formula	symmetry	case	functional	remark	result
hafnon (hafnium silicate)	-	point defect C$_{Hf}$	DD-RSH-CAM	-	(2-/3-) thermodynamic transition level above the valence band edge 6.79 eV; (2-/3-) thermodynamic transition level below the conduction band edge 2.10 eV
amorphous Ga-Zn-O with Ga:Zn = 2:1	-	Zn atom (bonded to 4 O; 2.47 Å from the defect) at an O vacancy holding one H (charge -1; as H on metal; the missing O was bonded to 3 Ga; nearest metals Ga at 1.7 Å, Ga at 1.8 Å, Ga at 2.2 Å, Zn at 2.9 Å and Ga at 3.1 Å)	DFT (r2SCAN)	not checked against measurements; a learned potential made the glass; metals trap two of the electrons; without the cell's charged background, about 0.2 eV higher per unit of positive charge; with the core hole its sign may differ	Zn 1s binding energy shift in the initial-state approximation, relative to the Zn mean in the pristine film -0.14 eV; Zn 1s BE shift (initial state only, same atom, defective minus pristine) -0.19 eV
HfZrO4	Pc	Cr on Hf's site, polar orthorhombic phase, Hf and Zr in alternate (001) planes, charge -2, spin 2, about C1 symmetry, nucleus: Cr with 5 O at 2.05 to 2.28 Å, part of the defect and with the most spin	DD-PBE0 on HSE06 geometries	transition-metal guests' couplings missed their lab check; the orbital term is left out, and may be large	Fermi contact hyperfine coupling of ⁵³Cr 25.1 MHz; b(⁵³Cr) (hyperfine convention A∥ = a$_{iso}$ + 2b) -6.10 MHz
otherwise H-saturated Ge(110)	-	reaction PH2* + H* → PH* + H2(g) (elimination from an adsorbed fragment; the group's H leaves with the other site's H) at two bonded surface atoms (Ge-PH2 and Ge-H), surface supercell of 1.36 nm²	r²SCAN+rVV10	not checked against measurements; the path's product lies well above the lowest	reverse barrier height with respect to the products in their adsorbed state 0.07 eV
amorphous SiO$_2$ surface with a coverage of 4.1 OH/nm²	-	etch step (*O)2SiF2 + HCl(g) + NH3(g) → (*O)SiClF2 + *OH + NH3(g) (HCl breaking the Si-O back bond, with NH3 as the proton's relay; once the site has reacted with 1 HF), central Si with r(Si–F) = 1.57, 1.58 Å and r(Si–O) = 1.60, 1.61 Å before reaction, scissile bond 1.61 Å, A$_{cell}$ = 1.45 nm²	r²SCAN+rVV10	not checked against measurements; one patch of a glass that a learned potential made; one site of one small amorphous model; the surface is metastable, as it has a lower form	relative energy of the separated products (separated reactants = 0) -0.11 eV
cubic iron	Im$\bar{3}$m	cleavage through a sheet of interstitial H in the (100) plane, hydrogen sheet concentration 3.22/nm², equivalent to 1 in every 4 primitive planar cells, neutral supercell, split at an interlayer distance of 1.39 Å	DFT-PBEsol	-	largest magnetic moment on any atom after rigid separation by 0.25 Å 2.41 Bohr magnetons; largest magnetic moment on any atom after rigid separation by 0.45 Å 2.51 Bohr magnetons; largest magnetic moment on any atom after rigid separation by 0.6 Å 2.56 Bohr magnetons; largest magnetic moment on any atom after rigid separation by 0.65 Å 2.58 Bohr magnetons; largest magnetic moment on any atom after rigid separation by 0.9 Å 2.64 Bohr magnetons; largest magnetic moment on any atom after rigid separation by 1.4 Å 2.82 Bohr magnetons
amorphous In-Zn oxide (In:Zn = 1:3)	-	Zn atom (bonded to 4 O; 2.70 Å from the defect) at interstitial H (charge -1; as a hydroxyl; nearest metals Zn at 2.4 Å, Zn at 2.7 Å, Zn at 2.7 Å, In at 2.8 Å and In at 2.9 Å)	HSE06 on r²SCAN geometries	such values missed their lab check; a learned potential made the glass; it may ionize in a larger cell; metals trap two of the electrons, and in HSE06 such forms are almost never as stable as charge +1; includes a lasting rearrangement of the glass	QCC C_Q for Zn-67 -12.6 MHz
hexagonal zirconium diboride	P6/mmm	dissolved Be, rich limits from the elemental reference phases or the onset of spontaneous vacancy formation, neglecting secondary compound phases	optB86b-vdW on r²SCAN geometries	the same calculation in r2SCAN missed its lab check; may not be converged with the cell's size; this route is in doubt	activation energy for Zr-vacancy-mediated diffusion at equilibrium under Zr-rich conditions, referenced to the most stable site 14.81 eV; B-rich equilibrium activation enthalpy of diffusion via V_Zr, with its most stable site as the zero of energy 6.91 eV
atomic H adsorbed on Al-terminated θ-CuAl2(001) precovered with 1.1 iPr-amd per nm²	-	1.83 nm² cell, iPr-amd: N,N'-diisopropylacetamidinate	RPBE//rev-vdW-DF2	the same calculation in rev-vdW-DF2 missed its lab check on clean surfaces	formation energy relative to H$_2$(g) -0.07 eV
AlAs (F-43m) at a substitutional S doping level of 3.4×10²⁰ cm⁻³ (As-site dopant fraction x = 1.56%)	-	periodic charge-neutral doping, pristine r2SCAN lattice constants, SOC not included	DFT (r2SCAN)	not checked against measurements	ΔE$_V$ on doping (host-core aligned) -0.022 eV; Bloch character retained by the valence band edge 97 %; sulfur character of the valence band edge 0.3 %; CBM energy of the doped crystal relative to the pristine CBM, after alignment at the host cores -0.032 eV; fraction of spectral weight preserved at the conduction band edge 98 %; S character of the CBM 2.2 %
monoclinic zirconia	-	point defect C$_{O}$, oxygen site having 3 zirconium neighbours, mean distance 2.09 Å, excess of spin-up over spin-down worth 1 μB at charge +1 and 0 μB at charge 0, charge 0 relaxed to a metastable form	hybrid DFT (HSE06)	one charge is never the lowest (negative U); such values missed their lab check	0 K emission peak width (FWHM) for capture of a CBM electron by the +1 charge state 0.53 eV
gas-phase reaction HfCl3(OPh) → HfCl3 + OPh	-	-	a collision-limit estimate on ωB97M(2)//PBE0-D3(BJ)	not checked against measurements	upper bound on log10(k∞/s⁻¹) at 200 °C -30.2; upper bound on log10(k∞/s⁻¹) at 300 °C -21.6; upper bound on log10(k∞/s⁻¹) at 400 °C -15.6
amorphous phase of TiSi$_2$O$_6$	-	reaction Ti-O + NH3 → Ti-NH2 + H-O of one molecule with one Ti-O bond, r(Ti–O) = 1.82 Å, θ(Ti–O–Si) = 140°, one bond selected for low E$_{TS}$, attacked Ti CN = 6 (O), leaving O CN = 1 (Si) + 1 (Ti)	PBE0-D3(BJ) on r²SCAN+rVV10 geometries	barely checked against measurements; a learned potential made the glass; other bonds change too; probably about 0.2 eV too low, to judge by coupled cluster on molecules; the search is unsure in glasses with a metal; includes the molecule's move from another atom, where it may react more easily; the attacked bond doesn't fully break	transition-state energy above the molecule's lowest state beside the bond 1.16 eV
cubic calcium oxide	Fm$\bar{3}$m	tensile axis ∥ [110], all other σ$_{ij}$ = 0	DFT (r2SCAN)	-	stiffness of the softest long-wavelength acoustic mode at a tensile strain of 15% 15.4 GPa
Ir(MeCp)(cod) adsorbed on Ir(111) precovered with 3.7 N per nm²	-	1.61 nm² cell, cod: 1,5-cyclooctadiene	rev-vdW-DF2	-	net QTAIM charge on the adsorbate 0.44 e; adsorbate-induced work function change -1.63 eV; highest harmonic vibrational frequency of the adsorbate 3136 cm-1
β-Si3N4(0001) with 6.0 OH and 6.0 NH per nm²	-	etch step (*N)2(*NH)Si(OH) + HF(g) + NH3(g) → (*N)(*NH)SiF(OH) + *NH + NH3(g) (HF breaking the Si-N back bond (to *N), with NH3 as the proton's relay), 1.50 nm² cell	HSE06-D3(BJ)//r²SCAN+rVV10 with a CCSD(T) cluster correction	not checked against measurements; a proton is already shared or passed in the adsorbed state; the surface is metastable, as it has a lower form	total adsorption energy of the two co-adsorbed reactants (negative for exothermic adsorption) -1.22 eV
reaction Ru(dmpd)2(g) + 8 O3(g) → Ru(s) + 10 CO2(g) + 4 CO(g) + 11 H2(g)	-	dmpd: 2,4-dimethylpentadienyl	RPBE//rev-vdW-DF2	this method missed its lab check, putting depositions too far uphill	reaction energy without zero-point or thermal corrections -53.67 eV; Gibbs free energy change at 200 °C for gaseous reactants and products each at 1 bar -65.70 eV; Gibbs free energy change at 300 °C for gaseous reactants and products each at 1 bar -67.82 eV; Gibbs free energy change at 400 °C for gaseous reactants and products each at 1 bar -69.94 eV
zinc blende Si$_{0.5}$Ge$_{0.5}$	-	point defect Mn$_{Si}$, an ordered alloy, charge -2, spin 5/2, about Td symmetry, nucleus: Ge with 3 Si at 2.37 Å and 1 Mn at 2.46 Å, 2.46 Å from the atom with the most spin, mean of 4 alike	r²SCAN on HSE06 geometries	a mean over unlike nuclei or directions	Voronoi spin population of the atom 0.022 electrons
4H-silicon carbide	P6$_3$mc	point defect Ir$_{Si}$, 4H polytype, charge -2, spin 3/2, on the hexagonal site of Si, about C3v symmetry, nucleus: Ir with 4 C at 2.06 to 2.08 Å, part of the defect and with the most spin	PBEsol on HSE06 geometries	transition-metal guests' couplings missed their lab check; much of the isotropic part may be the PAW potential's error; the PAW potential made test molecules' isotropic parts too large; the orbital term is left out, and may be large; the isotropic part lacks core polarization	Fermi contact hyperfine coupling of ¹⁹³Ir -10.7 MHz
gas-phase dissociative ionization e⁻ + Se(NMe2) → Se + NMe2⁺ (rearranged) + 2 e⁻	-	-	CCSD(T)//ωB97X-D3(BJ)	not checked against measurements	0 K thermochemical threshold energy 8.18 eV
the gas-phase protolysis Ta(OH)3I2 + H2O → Ta(OH)4I + HI	-	-	ωB97X-D3(BJ)	-	ΔS$_{TS}$ (298 K, 1 bar, singlet, step 1 of 2, vs. separated reactants) -161.6 J/(mol K); change in zero-point energy from the free reactants to the transition state of step 1 of 2 on the singlet surface 4.8 kJ mol⁻¹
solid Nd(C5H4SiMe3)3 (C5H4SiMe3 has SMILES C[Si](C)(C)c1cc[cH-]c1)	-	molecular crystal, orthorhombic, Pbca, Z = 8	PBE0-D4//rev-vdW-DF2	the same calculation in rev-vdW-DF2 missed its lab check on differences between like compounds	ΔE$_{sub}$ (static, no vibrations) 132.8 kJ mol⁻¹; ΔH$_{subl}$ at 298 K (est., static energy less 2RT) 127.9 kJ mol⁻¹; D4 dispersion contribution to the static sublimation energy 150.4 kJ mol⁻¹
polar orthorhombic (Pca21) ZrO2 with Ba on 6.25% of the cation sites and Ta on 12.5% of the cation sites	-	stress-free, one quasi-random Zr26Ta4Ba2O64 cell, lowest unconstrained path found for polarization reversal in 32 formula units	r²SCAN+rVV10	not checked against measurements	transition-state energy for polarization switching, relative to the initial polar state 8.2 meV per formula unit
unterminated amorphous InGaZnO$_4$	-	reaction AlMe2(OiPr) → AlMe(OiPr)* + Me* (dissociative adsorption), simulation cell of area 1.16 nm²	RPBE//r²SCAN+rVV10	r2SCAN+rVV10 missed its lab check on barriers; a lower path may exist; one patch of a glass that a learned potential made	E$_a$ (from the adsorbed state) 0.93 eV; transition-state energy relative to the separated reactants -0.74 eV; E$_a$ (reverse) 0.19 eV